{"formula": "La2CoSi2", "sg": "#12", "xc": "PET-OMat-S (machine-learned potential)", "elastic Debye temperature [K]": 274.2}
{"formula": "ScBiS3", "sg": "#11", "case": "(100) face, 18.3 Å film", "xc": "BEEF-vdW", "remark": "doubtful: it includes the strain energy of another functional's geometry", "surface energy [J/m²]": 0.59}
{"formula": "Rh4NiZn", "sg": "#12", "case": "(010) face, 15.7 Å film", "xc": "HSE06", "density of states within about 0.2 eV of the Fermi level [states/eV per atom]": 0.821}
{"formula": "Cd2SnSi2O8", "sg": "#12", "case": "O_i^{×}, 26-atom cell", "xc": "PBEsol", "theoretical widest gap near the Fermi level [eV]": 0.727, "theoretical gap between filled and empty levels [eV]": 0.727}
{"formula": "Ti2GeO6", "sg": "P42/mnm", "xc": "HSE06", "theoretical smallest direct gap [eV]": 3.024}
{"formula": "SrRh2B2", "sg": "#70", "xc": "vdW-DF3-opt1", "theoretical band gap [eV]": 0.00}
{"formula": "TaSn4S6Se4", "sg": "#156", "case": "Bi_Sn (site 2 of 4), 1 in 12", "xc": "r2SCAN", "density of states within about 0.4 eV of the Fermi level [states/eV per atom]": 0.208}
{"formula": "orthorhombic perovskite YGaO3", "case": "S_O (4-fold site), 1 in 24", "xc": "r2SCAN", "substitution energy [eV]": 4.64}
{"formula": "In4Ga2As5Sb", "sg": "#1", "case": "V_As^{×} (site 1 of 5), 24-atom cell", "xc": "r2SCAN", "mean outward shift of the defect site's first shell of neighbours [Å]": -0.170, "largest shift of a host atom [Å]": 0.832}
{"formula": "Ca2Pd3Si", "sg": "#166", "case": "V_Pd^{×}, 24-atom cell, from the pure elements", "xc": "PET-OMAD-S (machine-learned potential)", "formation energy [eV]": 1.99}
{"formula": "Pt4Ni4Ga", "sg": "#139", "xc": "PBEsol", "bulk modulus [GPa]": 242}
{"formula": "Y2CuTe", "sg": "#63", "xc": "PET-OMat-S (machine-learned potential)", "formation energy [eV per atom]": -0.78}
{"formula": "CaPtGa", "sg": "#187", "case": "(11-20) face, 10.7 Å film", "xc": "r2SCAN", "density of states within about 0.2 eV of the Fermi level [states/eV per atom]": 0.549}
{"formula": "SrRhPF", "sg": "P4/nmm", "xc": "PBEsol", "density of states within about 0.4 eV of the Fermi level [states/eV per atom]": 0.467}
{"formula": "PtZn4Co4", "sg": "#8", "xc": "PET-OMat-S (machine-learned potential)", "volume [Å³ per atom]": 12.7}
{"formula": "MgCd4O5", "sg": "I-4", "case": "(100) surface, 3.9 Å film", "xc": "HSE06", "theoretical smallest direct gap [eV]": 1.978}
{"formula": "LaY3Hf2Zr2O14", "sg": "#12", "xc": "LAK", "remark": "doubtful: it includes the strain energy of another functional's geometry", "formation energy [eV per atom]": -3.92}
{"formula": "MgHg3S3Se", "sg": "R3m", "case": "neutral Mg-on-Hg antisite (next to 3 S and 1 Se), 32-atom cell", "xc": "HSE06", "theoretical widest gap near the Fermi level [eV]": 0.625, "theoretical gap between filled and empty levels [eV]": 0.625}
{"formula": "CsO4Br", "sg": "#141", "case": "V_O^{×}, 24-atom cell", "xc": "r2SCAN", "theoretical widest gap near the Fermi level [eV]": 3.651, "theoretical gap between filled and empty levels [eV]": 3.651}
{"formula": "TiVAl2", "sg": "P4/mmm", "case": "Sc substituting for Ti, 1 in 9", "xc": "MACE-MPA-0 (machine-learned potential)", "substitution energy [eV]": 0.36}
{"formula": "Rb3KZn2Sn2", "sg": "#6", "case": "Cs_Rb (site 3 of 3), 1 in 12", "xc": "PBEsol", "substitution energy [eV]": -0.06}
{"formula": "V2Ru3", "sg": "#139", "case": "Vac_V^{×}, 25-atom cell, V-rich", "xc": "HSE06", "remark": "doubtful: it includes the strain energy of another functional's geometry", "formation energy [eV]": 2.77}
{"formula": "LaAuO3", "sg": "P21/m", "case": "(100) surface, 3.8 Å film", "xc": "HSE06", "theoretical smallest direct gap [eV]": 3.337}
{"formula": "Sr2Ca2MgIn3", "sg": "#160", "xc": "PET-OMat-S (machine-learned potential)", "volume [Å³ per atom]": 31.8}